Simulation summary

Co$_4$RhNi in P$\bar{6}$m2, hexagonal was studied in r2SCAN+rVV10, where its total magnetic moment per atom equals 1.43 μB/atom.
BaMnAs in P4/nmm was studied in MS2, where its total magnetic moment per atom equals 0.65 μB/atom.
Mn$_3$ZnSeTe$_3$ in P3m1, trigonal was studied in DFT (LDA), where its total magnetic moment per atom equals 1.85 μB/atom.
Within DFT (LDA), Fe$_4$CoIn$_2$ in R$\bar{3}$m, rhombohedral is found to have a total magnetic moment per atom of 1.42 μB/atom.
Experiment gives Co0.5Ni0.5 (alloy, fcc, Fm-3m) at ambient pressure a saturation moment per atom of 1.173 μB (298 K). CoNi in Pmma, orthorhombic (under an applied pressure of 20 GPa) was studied in DFT-HSE06, where its total magnetic moment per atom equals 1.33 μB/atom.
Within HISS, Fe2WCSn in P4/mmm (+1% biaxial strain in the (001) plane) is found to have a total magnetic moment per atom of 0.83 μB/atom.
W$_3$VS$_6$Se$_2$ in P3m1, trigonal (under an applied pressure of 2 GPa) was studied in r2SCAN+D3(BJ)-ATM, where its total magnetic moment per atom equals 0.08 μB/atom.
RuNiCo6 in Pmm2 was studied in DFT-PBEsol, where its total magnetic moment per atom equals 1.18 μB/atom.